DFT results

MnIr₂ [No. 65], +3.6% uniaxial strain along [010] | LDA (VWN) | magnetic moment per atom: 0.81 μB per atom
SnF₃ [No. 225] | WC | calculated band gap Eg: 2.67 eV